Calculated properties

Within Stillinger-Weber (force field), Hg5 Se2 Te4 Zn1 (space group P3m1) is found to have an arithmetic mean of the Voigt and Reuss shear moduli of 17.01 GPa, a Young's modulus E in the Hill approximation of 45.60 GPa, an elastic stiffness constant C<sub>11</sub> of 72.45 GPa, an elastic stiffness constant C<sub>12</sub> of 36.52 GPa, an elastic stiffness constant C<sub>13</sub> of 33.87 GPa and an elastic stiffness constant C<sub>33</sub> of 75.68 GPa. Within PET-OMAD-S (machine-learned potential), Cd1 Mg1 Se1 Te1 (space group P4mm) (SL with (m, n) = (2, 2)) is found to have an arithmetic mean of the Voigt and Reuss shear moduli of 28.82 GPa, a Young's modulus E in the Hill approximation of 73.67 GPa, a Poisson's ratio (Hill) of 0.278, a polycrystalline longitudinal elastic wave velocity v<sub>l</sub> of 3.980 km/s, a polycrystalline shear wave velocity of 2.206 km/s and a Debye temperature Θ<sub>D</sub> from the average sound velocity of 253.4 K.